{"formula": "OH-terminated α-cristobalite SiO2(101) bearing 4.9 single Si–OH groups per square nanometer", "case": "C atom (in C10H10O3Sc; bonded to H and 2 C; C-C 1.35 to 1.47 Å) of the adsorbed product of the step O-Sc(C5H5)2* + O3 → O-Sc(C5H5)(C5H5O3)* (earlier: ScCp3 binds at O-H and loses Cp as CpH), coverage 0.61 per nm²", "xc": "HSE06 ΔSCF on r2SCAN+rVV10 geometries", "remark": "its lab check passed, but had no case like this; the product may have lower forms", "C 1s binding energy (referenced to the vacuum level of the adsorbate-free surface, calibrated to one measured line) [eV]": 289.98}
{"formula": "monoclinic HfO2(001) hydroxylated to 7.6 bridged OH groups/nm²", "case": "C atom (in C5HF6O2; bonded to O and 2 C; one of 2 alike) of reacted hexafluoroacetylacetone (enol) (split into C5HF6O2 (on Hf) and H (on O)), coverage 0.95 per nm²", "xc": "HSE06 ΔSCF on r2SCAN+rVV10 geometries", "remark": "its lab check passed, but had no case like this; other products may be lower; less sure, as electrons probably drifted into a level that the hole pulls down", "C 1s binding energy (referenced to the vacuum level of the adsorbate-free surface, calibrated to one measured line) [eV]": 292.83}